Within r²SCAN, chalcopyrite MgSiAs₂ (calculated at 600 K) is found to have an a-axis phonon thermal conductivity κ_ph of 9.2 W/mK, a lattice thermal conductivity κ_l in the b direction of 9.2 W/mK and a lattice thermal conductivity along [001] of 9.4 W/mK.